DFT results

r²SCAN+DMFT at 600 K with a fixed double counting, paramagnetic, from the conductivity under 0.5 eV gives B33 HfNi (double counting: fixed, kelvin: 600, wavelength: 633) a plasma energy of the conductivity under 0.5 eV by DMFT of 4.37 eV.